Computed values

| crystal | space group | system | functional | remark | result | observed |
|---|---|---|---|---|---|---|
| CaPdPtGe2 | I-4m2 | - | HSE12 | - | D(E) averaged from about 0.2 eV below to about 0.2 eV above E_F 0.377 states/eV per atom | - |
| NiSiP2 | P-4m2 | +1% biaxial strain in the (001) plane, other dimensions held | r2SCAN | - | D(E) averaged from about 0.2 eV below to about 0.2 eV above E_F 0.412 states/eV per atom; average electron speed at the Fermi level 5.044 10⁵ m/s; strain energy E_s 2.377 meV per atom; mean biaxial stress (tension positive) 2.272 GPa | - |
| Ba2C2I | C2/c, monoclinic | - | optB86b-vdW | - | D(E) averaged from about 0.2 eV below to about 0.2 eV above E_F 0.464 states/eV per atom | - |
| Nb2Fe7 | Fmmm, orthorhombic | - | OFR2 | - | D(E) averaged from about 0.2 eV below to about 0.2 eV above E_F 0.798 states/eV per atom; DOS spin polarization near E_F -10.11 %; largest local magnetic moment (spin contribution) 2.105 μB | - |
| ZnIrF6 | R-3 | - | BEEF-vdW | - | D(E) averaged from about 0.2 eV below to about 0.2 eV above E_F 0.804 states/eV per atom; DOS spin polarization near E_F -98.44 %; largest local magnetic moment (spin contribution) 0.698 μB | - |
| bismuth oxytelluride | I4/mmm, tetragonal | - | AM05 | - | D(E) averaged from about 0.2 eV below to about 0.2 eV above E_F 0.064 states/eV per atom | - |
| Na2TiFCl4 | P4/mmm | - | LDA | - | D(E) averaged from about 0.2 eV below to about 0.2 eV above E_F 0.562 states/eV per atom; DOS spin polarization near E_F 100 %; largest local magnetic moment (spin contribution) 0.906 μB | - |
| Ti2SnS3Se3 | P3m1, trigonal | - | rev-vdW-DF2 | - | D(E) averaged from about 0.2 eV below to about 0.2 eV above E_F 0.207 states/eV per atom | - |
| FeIrPdMn | I-4m2 | - | PBEsol | - | D(E) averaged from about 0.2 eV below to about 0.2 eV above E_F 0.696 states/eV per atom; average electron speed at the Fermi level 3.233 10⁵ m/s; largest local magnetic moment (spin contribution) 3.110 μB | - |
| Ti4W5 | P-3m1 | - | HSE03 | - | D(E) averaged from about 0.2 eV below to about 0.2 eV above E_F 0.987 states/eV per atom | - |
| Ta2SnS4Se2 | P3m1, trigonal | - | rVV10 | - | D(E) averaged from about 0.2 eV below to about 0.2 eV above E_F 0.816 states/eV per atom | - |
| silicon monotelluride | Imma, orthorhombic | on the lattice of SiSe | rev-vdW-DF2 | - | D(E) averaged from about 0.2 eV below to about 0.2 eV above E_F 0.266 states/eV per atom; average electron speed at the Fermi level 4.528 10⁵ m/s | - |
| Ti3VN4 | Cmmm, orthorhombic | -1.5% biaxial strain in the (001) plane | LDA | - | D(E) averaged from about 0.2 eV below to about 0.2 eV above E_F 0.472 states/eV per atom | - |
| LiZrPt2 | P4/mmm | - | PBEsol | - | D(E) averaged from about 0.2 eV below to about 0.2 eV above E_F 0.347 states/eV per atom; average electron speed at the Fermi level 6.011 10⁵ m/s; G_H 53.74 GPa; C11 203.3 GPa; C12 149.7 GPa; C13 100.6 GPa | - |
| Ti5In4Ga | P4/mmm | +3% uniaxial strain along [110], other dimensions held | r2SCAN-L | - | D(E) averaged from about 0.2 eV below to about 0.2 eV above E_F 0.821 states/eV per atom | - |
| Mn6ZnSnN2 | P4/mmm | +3% uniaxial strain along [100], other dimensions held | PBEsol | - | D(E) averaged from about 0.2 eV below to about 0.2 eV above E_F 0.809 states/eV per atom; DOS spin polarization near E_F -25.08 %; largest local magnetic moment (spin contribution) 1.206 μB; strain energy E_s 12.84 meV per atom; uniaxial tensile stress (negative in compression) 11.85 GPa | - |
| NbMn3Te4 | P-43m | - | PBEsol | doubtful | D(E) averaged from about 0.2 eV below to about 0.2 eV above E_F 0.809 states/eV per atom | - |
| TaP | P-6m2 | - | r2SCAN | - | D(E) averaged from about 0.2 eV below to about 0.2 eV above E_F 0.145 states/eV per atom; G_H 132.1 GPa; E_VRH 328.0 GPa; ΔE (vs. I41md phase) 1.08 meV per atom; polycrystalline Poisson's ratio ν (Hill average) 0.241; speed of sound (longitudinal, polycrystalline) 5.900 km/s | - |
| Ba2WInO6 | Fm-3m | - | LDA | - | D(E) averaged from about 0.2 eV below to about 0.2 eV above E_F 0.745 states/eV per atom | - |
| MgNi5Sn | P4/mmm, tetragonal | on the lattice of MgPd5Sn | PBEsol | - | D(E) averaged from about 0.2 eV below to about 0.2 eV above E_F 1.252 states/eV per atom; DOS spin polarization near E_F -53.00 %; G_H 23.09 GPa; E_VRH 57.56 GPa; C11 53.85 GPa; C12 20.15 GPa | - |
| Mn3Pt | Pm-3n, cubic | - | SCAN | not the ground state | D(E) averaged from about 0.2 eV below to about 0.2 eV above E_F 0.792 states/eV per atom; DOS spin polarization near E_F -57.21 %; largest local magnetic moment (spin contribution) 3.826 μB | Mn3Pt (phase not stated): ordered moment = 3 μB (for Mn, triangular structure, neutron diffraction) |
| rock-salt HgSe | Fm-3m | - | sX-LDA | - | D(E) averaged from about 0.2 eV below to about 0.2 eV above E_F 0.400 states/eV per atom; average electron speed at the Fermi level 6.312 10⁵ m/s | - |
| Fe3Pd3Mn2 | Pmmm, orthorhombic | +1.6% biaxial strain in the (001) plane | mBEEF | not the ground state | D(E) averaged from about 0.2 eV below to about 0.2 eV above E_F 0.636 states/eV per atom; DOS spin polarization near E_F -60.40 %; largest local magnetic moment (spin contribution) 4.052 μB | - |
| Zr2Nb5 | I4/mmm, tetragonal | - | PBEsol | - | D(E) averaged from about 0.2 eV below to about 0.2 eV above E_F 1.509 states/eV per atom | - |
| Zr6NiSn2 | P-62m | - | GAM | - | D(E) averaged from about 0.2 eV below to about 0.2 eV above E_F 0.828 states/eV per atom | - |
| NbWB2 | Amm2, orthorhombic | - | r2SCAN | - | D(E) averaged from about 0.2 eV below to about 0.2 eV above E_F 0.352 states/eV per atom; average electron speed at the Fermi level 6.165 10⁵ m/s | - |
| ordered Hf0.5Ti0.5Si2 | F222, orthorhombic | +2.4% biaxial strain in the (001) plane, other dimensions held | PBEsol | - | D(E) averaged from about 0.2 eV below to about 0.2 eV above E_F 0.357 states/eV per atom; mean biaxial stress (tension positive) 7.364 GPa | - |
| Au2CoSn | F-43m, cubic | - | r2SCAN | - | D(E) averaged from about 0.2 eV below to about 0.2 eV above E_F 0.292 states/eV per atom; average electron speed at the Fermi level 8.291 10⁵ m/s; DOS spin polarization near E_F -21.61 %; largest local magnetic moment (spin contribution) 1.941 μB | - |
| ScRhGe | P-62m, hexagonal | +1.6% uniaxial strain along [11-20] | r2SCAN+rVV10 | - | D(E) averaged from about 0.2 eV below to about 0.2 eV above E_F 0.378 states/eV per atom; strain energy E_s 2.551 meV per atom; uniaxial tensile stress (negative in compression) 3.104 GPa | - |
| Sn2Te3 | R-3m, rhombohedral | -1.5% biaxial strain in the (0001) plane | optB88-vdW | - | D(E) averaged from about 0.2 eV below to about 0.2 eV above E_F 0.499 states/eV per atom | - |
| WIr8 | I4/mmm, tetragonal | - | LDA | - | D(E) averaged from about 0.2 eV below to about 0.2 eV above E_F 0.761 states/eV per atom | - |
| ordered CeCoSi0.5Ge0.5H | P4mm, tetragonal | - | r2SCAN | - | D(E) averaged from about 0.2 eV below to about 0.2 eV above E_F 0.889 states/eV per atom | - |